Calculated properties

V_O near the Al2O3/InP(001) interface (In-terminated InP), 0.1 Å into the amorphous Al2O3 from interface 1, the upper cation-terminated (001) face of InP against Al2O3 by HSE06 (remark: one site in one model; shallow levels aren't counted; includes a wider rearrangement of the stack; a lower structure may be missing) -> stable charge state q at EF = EV (InP) 2 e, favored charge state under n-type-limit conditions, EF = EC of InP 0.00 e